Q: What does r2SCAN ΔSCF on r2SCAN+rVV10 geometries give for a surface Ta atom (bonded to 5 N, and to N of the adsorbate; 0.6 Å below the adsorbate-free surface's top heavy atom) beside intact adsorbed SiMe3(NMe2) on bare cubic TaN(100), distorted (coverage 0.65 per nm²) (remark: its lab check passed, but had no case like this; the thin slab distorts; the surface is metastable, as it has a lower form; the slab is probably too thin, so it may be 0.4 eV off; at best metastable, as a reacted form is lower)?
A: The ΔBE(Ta 4f7/2) vs. the substrate peak is 0.01 eV, the initial-state component of the Ta 4f7/2 binding energy shift with respect to the substrate line is -0.03 eV and the final-state relaxation term in BE(Ta 4f7/2) − BE(substrate Ta 4f7/2) is 0.04 eV.